Within LAK ΔSCF on r2SCAN geometries, the nearest metal to an H on metal at an O vacancy holding one H (charge -1; with two electrons trapped on metals) in amorphous In-Ga-O with In:Ga = 1:5 (remark: not checked against measurements; a learned potential made the glass; some sites may ionize in a larger cell; some sites include a lasting rearrangement of the glass; most sites are probably less stable than at charge +1) is found to have a 1σ width of the Ga 2p core-level shift (CLS) distribution for the 22 sites where that species is Ga of 0.36 eV.

Within LAK ΔSCF on r2SCAN geometries, the nearest metal to an H on metal at interstitial H (charge -1) in amorphous In-Ga-O with In:Ga = 2:1 (remark: not checked against measurements; a learned potential made the glass; some sites aren't minima in HSE06; some sites include a lasting rearrangement of the glass; most sites probably have a lower form) is found to have a 1σ width of the Ga 2p core-level shift (CLS) distribution for the 11 sites where that species is Ga of 0.23 eV.

The metal atom (of those within 4 Å) whose 1s level changes most at interstitial H (charge +1) in amorphous indium gallium zinc oxide with an atomic ratio of In:Ga:Zn = 3:2:1 was studied in r2SCAN ΔSCF (remark: not checked against measurements; a learned potential made the glass; some sites include a lasting rearrangement of the glass), where its 1σ width of the Ga 2p core-level shift (CLS) distribution for the 16 sites where that species is Ga equals 0.24 eV, its 1σ width of the In 3d core-level shift (CLS) distribution for the 12 sites where that species is In equals 0.26 eV and its 1σ width of the Zn 2p core-level shift (CLS) distribution for the 4 sites where that species is Zn equals 0.21 eV.